Computed values

At the DFT (r2SCAN) level, Pb4Cd2Se5S (C2/m) shows a m_h* (harmonic average over directions) of 0.237 m₀ and a maximum zone-centre vibrational frequency of the computational cell of 196.5 cm-1.

At the DFT (PBEsol) level, CsKH4N2 (Pm) (remark: doubtful) shows a m_h* (harmonic average over directions) of 1.812 m₀.

According to DFT (r2SCAN), AlCdInO4 (No. 160) has a m_h* (harmonic average over directions) of 2.714 m₀.

At the HLE16 level, ordered AlAs0.2Sb0.8 (No. 44) shows a m_h* (harmonic average over directions) of 0.222 m₀.

At the r2SCAN+rVV10 level, CsKPbF6 (No. 149) (remark: doubtful) shows a m_h* (harmonic average over directions) of 3.753 m₀.

At the r2SCAN+D3(BJ) level, Sb6S3Se2Te4 (No. 8) shows a m_h* (harmonic average over directions) of 0.264 m₀.

According to TASK, Na3AuO (No. 221) has a m_h* (harmonic average over directions) of 1.059 m₀.

According to DFT (PBEsol), SrCaNBr (No. 160) (remark: doubtful) has a m_h* (harmonic average over directions) of 2.317 m₀.

According to HLE16, ordered GeS0.5Se0.25Te0.25 (No. 8) (remark: doubtful) has a m_h* (harmonic average over directions) of 0.129 m₀.

According to TASK, B5N4P (No. 82) has a m_h* (harmonic average over directions) of 0.494 m₀.

According to DFT (r2SCAN), CdHgIn2F10 (P-1) (remark: doubtful) has a m_h* (harmonic average over directions) of 3.934 m₀.

At the MS1 level, BaPdTe (No. 216) shows a m_h* (harmonic average over directions) of 0.210 m₀.

At the DFT (r2SCAN) level, CsSnSb (No. 156) shows a m_h* (harmonic average over directions) of 0.225 m₀.

According to DFT (PBEsol), SrZn2Cl2F4 (No. 8) (remark: doubtful) has a m_h* (harmonic average over directions) of 2.197 m₀.

At the DFT (r2SCAN) level, Cs2SeS2 (No. 36) shows a m_h* (harmonic average over directions) of 3.227 m₀.

At the HISS level, Sr3TaVO8 (No. 160) (remark: doubtful) shows a m_h* (harmonic average over directions) of 2.296 m₀.

At the MS0 level, ordered Sc0.2In0.8N (No. 119) shows a m_h* (harmonic average over directions) of 0.597 m₀.

At the DFT (LDA) level, LiAgSO4 (I-4) (remark: doubtful) shows a m_h* (harmonic average over directions) of 8.222 m₀.

At the DFT (r2SCAN) level, LaGaSe2 (No. 31) shows a m_h* (harmonic average over directions) of 0.382 m₀.

At the DFT (r2SCAN) level, Li2MgSnSe4 (No. 82) shows a m_h* (harmonic average over directions) of 0.603 m₀.

According to DFT (PBEsol), Rb2CaPbO4 (No. 10) has a m_h* (harmonic average over directions) of 1.350 m₀, a Voigt–Reuss–Hill shear modulus of 40.74 GPa, a Young's modulus (Voigt–Reuss–Hill average) of 103.2 GPa, a maximum zone-centre vibrational frequency of the computational cell of 447.8 cm-1, a ν (Hill average) of 0.267 and a longitudinal wave speed c_L in a polycrystal of 4.614 km s⁻¹.

According to DFT (PBEsol), MgCdZn4Te6 (Pmm2) has a m_h* (harmonic average over directions) of 0.222 m₀, a Voigt–Reuss–Hill shear modulus of 19.01 GPa, a Young's modulus (Voigt–Reuss–Hill average) of 50.11 GPa, a ν (Hill average) of 0.318 and a longitudinal wave speed c_L in a polycrystal of 3.630 km s⁻¹.

According to r2SCAN+D3(BJ), In3TeS2 (No. 12) has a m_h* (harmonic average over directions) of 0.294 m₀, a maximum zone-centre vibrational frequency of the computational cell of 297.3 cm-1 and an InTe–InS mixing energy (R-3m endmembers as reference) of 12.56 meV per atom.

According to DFT (PBEsol), B4P2AsSb (No. 38) has a m_h* (harmonic average over directions) of 0.253 m₀, a Voigt–Reuss–Hill shear modulus of 124.0 GPa, a Young's modulus (Voigt–Reuss–Hill average) of 288.0 GPa, a ν (Hill average) of 0.161 and an empirically predicted hardness H_V of 18.73 GPa.

At the DFT (PBEsol) level, NaAg3HfSe4 (P-43m) shows a m_h* (harmonic average over directions) of 0.602 m₀, a Voigt–Reuss–Hill shear modulus of 10.27 GPa, a Young's modulus (Voigt–Reuss–Hill average) of 28.12 GPa, a C11 of 58.44 GPa and a C12 of 24.45 GPa.

According to DFT (LDA), KRbNa2ZrS3Se (No. 8) (remark: doubtful) has a m_h* (harmonic average over directions) of 3.555 m₀.

According to DFT (LDA), CdZnI3Br (P1) (remark: doubtful) has a m_h* (harmonic average over directions) of 0.684 m₀.

At the r2SCAN+D3(BJ)-ATM level, YAlV2O8 (No. 82) shows a m_h* (harmonic average over directions) of 1.719 m₀.

According to DFT (r2SCAN), La3BiSe3 (No. 12) has a m_h* (harmonic average over directions) of 0.414 m₀.

According to DFT (r2SCAN), Cd2BiSbO6 (R-3) has a m_h* (harmonic average over directions) of 1.025 m₀.

At the TASK level, GaB2P3 (No. 156) shows a m_h* (harmonic average over directions) of 0.264 m₀.

According to DFT (r2SCAN), YAl2Ga2N5 (No. 160) has a m_h* (harmonic average over directions) of 0.739 m₀.